Crystal; Space group; Case; Method; Remark; Result
Ta8Ni; I4/mmm, no. 139; -; EAM (force field); -; lowest optical phonon frequency at Γ (imaginary shown as negative) 49.83 1/cm
NbMo2CrN4; P3m1, no. 156; ordered P3m1 structure with 9% unlike-atom pairs; r2SCAN meta-GGA; -; "lattice parameter a 2.844 angstrom; unit cell dimension c 11.13 angstrom; crystal density 8.366 g cm⁻³; avg. NN distance rNN 2.132 angstrom"
In3AuAl3Ge2; P-62m, no. 189; +1.2% equibiaxial strain in (10-10); DFT (PBEsol); doubtful; elastic strain energy 2.084 meV atom⁻¹
Hf4Pt4AlInSb2; I-4, no. 82; -; HSE06 hybrid DFT; -; "theoretical minimum direct energy gap 1.311 eV; median optical transition energy 4.078 eV"